First-principles data

2H-MoTe2 (P63/mmc) with N on 1% of the Te sites (2.6×10²⁰ cm⁻³), bulk layered crystal, periodic array of neutral dopants, at the undoped r2SCAN+rVV10 lattice, no spin-orbit coupling by r2SCAN on r2SCAN+rVV10 geometries (remark: not checked against measurements; its carriers are neither clearly free nor bound; the valence band edge is ill-defined) → calculated mean energy of the majority-spin impurity band in the gap (above the valence band edge) 0.10 eV, calculated bottom of the majority-spin impurity band in the gap (above the valence band edge) 0.07 eV, calculated top of the majority-spin impurity band in the gap (above the valence band edge) 0.11 eV, filling of the majority-spin impurity band in the gap 95 %, share on N of the majority-spin impurity band in the gap 6 %, share on N's neighbors of the majority-spin impurity band in the gap 13 %
heavily vanadium-doped ZnO (P63mc, 2.78% of the zinc replaced, 1.2×10²¹ dopant atoms/cm³), neutral dopants on a regular lattice, r2SCAN cell of the dopant-free crystal, SOC off by TASK on r2SCAN geometries (remark: not checked against measurements) → calculated mean energy of the majority-spin impurity band in the gap (above the valence band edge) 1.60 eV, calculated bottom of the majority-spin impurity band in the gap (above the valence band edge) 1.59 eV, calculated top of the majority-spin impurity band in the gap (above the valence band edge) 1.62 eV, filling of the majority-spin impurity band in the gap 100 %, share on V of the majority-spin impurity band in the gap 81 %, share on V's neighbors of the majority-spin impurity band in the gap 12 %
Re-substituted InGaZnO4 (R3m, 11.1% of the Ga sublattice, 1.4×10²¹ cm⁻³), crystal with separate Ga and Zn layers, neutral dopants in a periodic supercell, undoped r2SCAN lattice parameters, Cs site symmetry, without SOC by r²SCAN (remark: not checked against measurements; another form is close in energy, and other methods may prefer it) → calculated mean energy of the majority-spin impurity band in the gap (above the valence band edge) 1.45 eV, calculated bottom of the majority-spin impurity band in the gap (above the valence band edge) 1.21 eV, calculated top of the majority-spin impurity band in the gap (above the valence band edge) 1.63 eV, filling of the majority-spin impurity band in the gap 100 %, share on Re of the majority-spin impurity band in the gap 65 %, share on Re's neighbors of the majority-spin impurity band in the gap 21 %
InAlP2 (P-4m2) with Ge on 6.25% of the Al sites (6.8×10²⁰ cm⁻³), ordered alloy, periodic array of neutral dopants, at the undoped r2SCAN lattice, no spin-orbit coupling by r²SCAN (remark: not checked against measurements) → calculated mean energy of the majority-spin impurity band in the gap (above the valence band edge) 1.54 eV, calculated bottom of the majority-spin impurity band in the gap (above the valence band edge) 1.35 eV, calculated top of the majority-spin impurity band in the gap (above the valence band edge) 1.64 eV, filling of the majority-spin impurity band in the gap 98 %, share on Ge of the majority-spin impurity band in the gap 28 %, share on Ge's neighbors of the majority-spin impurity band in the gap 43 %